* Ta2Co5NiAl4 (space group I4/mmm, no. 139): r2SCAN lattice parameter a 3.943 Å, c-axis lattice parameter 18.79 Å, mass density 9.357 g/cc, average nearest-neighbor distance ⟨dNN⟩ 2.472 Å
* double perovskite tricalcium tungstate, uniaxial [100] strain of +2.4%: r2SCAN distance from tungsten to the furthest atom in its first coordination sphere 1.943 Å, average lateral strain -0.659 %
* MgCd4Se2Te3 (space group R3m, no. 160): MACE-MPA-0 (machine-learned potential) (remark: without LO-TO splitting) highest Γ-point phonon frequency 248 cm⁻¹
* Cs2UO2Cl4 (dicesium uranyl tetrachloride) (space group C2/m, no. 12), under biaxial strain of +2.25% in the (001) plane: HSE06 calculated minimum vertical band gap 4.217 eV
* CFN (space group I4mm, no. 107): HSE06+D3(BJ) (remark: doubtful) direction-averaged hole mass mh (harmonic mean) 3.935 m_0
* In3VO7 (space group R3m, no. 160): PET-MAD-S 1.6 (machine-learned potential) GH 26.00 GPa, E_VRH 71.95 GPa, C11 111.6 GPa, C12 79.94 GPa, C13 107.7 GPa, C33 197.8 GPa
* La5V2O12 (space group C2/m, no. 12), collinear AFM, moments changing sign from one (110) plane to the next: HSE06 highest spin moment of any atom 0.749 μ_B
* Ti2Si3C5 (space group I-4m2, no. 119): r2SCAN E_f -0.3 eV atom⁻¹